{"formula": "α-Ga2O3", "xc": "GGA-PBEsol", "minimum principal value of the onsite force-constant tensor Φii of the gallium atom [eV/Å²]": 13.8, "Ga self-force constant in the principal direction of intermediate stiffness [eV/Å²]": 18.0, "on-site spring constant k_max of gallium in the direction of greatest stiffness [eV/Å²]": 18.0}
{"formula": "zinc-blende GeSi", "sg": "F-43m", "case": "Ga on Si's site, ordered model, charge -1", "xc": "HSE", "isotropic on-site force constant of Ga [eV/Å²]": 11.0}
{"formula": "zinc-blende GaSb", "xc": "GGA-PBEsol", "remark": "the host's gap nearly or wholly closes in this functional", "isotropic on-site force constant of Ga [eV/Å²]": 7.7}
{"formula": "cubic BP", "case": "Ga_B, charge state q = 0", "xc": "GGA-PBEsol", "isotropic on-site force constant of Ga [eV/Å²]": 19.1}